Simulation summary

Within PET-OMat-S (machine-learned potential), a (100) slab of tetragonal SrScAs [P4/nmm] (14.9 Å thick layer) is found to have a surface energy of 0.6 J/m².
The (100) surface of NbRhPtCu [I-4m2] (3.9 Å film) was studied in PET-MAD-S 1.6 (machine-learned potential), where its surface energy equals 2.4 J/m².
A (100) slab of tetragonal BaAgSF [P4/nmm] (12.6 Å thick layer) was studied in PET-OMat-S (machine-learned potential), where its surface energy equals 0.5 J/m².
Within MACE-MPA-0 (machine-learned potential), a (10-10) slab of hexagonal WRh5 [P-62m] (12.2 Å thick layer) is found to have a surface energy of 2.6 J/m².
Within vdW-DF, a (100) slab of tetragonal Co2AgCu [I4/mmm] (5.3 Å thick layer) (remark: doubtful: it includes the strain energy of another functional's geometry) is found to have a surface energy of 1.5 J/m².
Within PBEsol, a (101) slab of tetragonal Ca5Mg4Y [P4/mmm] (3.8 Å thick layer) is found to have a surface energy of 0.7 J/m².
Within mBEEF, the (100) surface of KIO2F2 [Pca21] (12.4 Å film) (remark: doubtful: it includes the strain energy of another functional's geometry) is found to have a surface energy of 0.3 J/m².
A (311) slab of L12 NbRu3 (7.0 Å thick layer) was studied in r2SCAN+D3(BJ), where its surface energy equals 3.4 J/m².
Within BEEF-vdW, a (110) slab of tetragonal La5AgIn4 [P4/mmm] (10.4 Å thick layer) (remark: doubtful: it includes the strain energy of another functional's geometry) is found to have a surface energy of 0.8 J/m².
Within PBEsol, a (001) slab of orthorhombic NiHfAs2 [Pnma] (19.4 Å thick layer) is found to have a surface energy of 1.6 J/m².
A (110) slab of cubic LaYAgAl [F-43m] (10.4 Å thick layer) was studied in r²SCAN, where its surface energy equals 1.0 J/m².
A (010) slab of monoclinic K2HgTe2 [C2/m] (14.1 Å thick layer) was studied in r2SCAN+D3(BJ)-ATM, where its surface energy equals 0.2 J/m².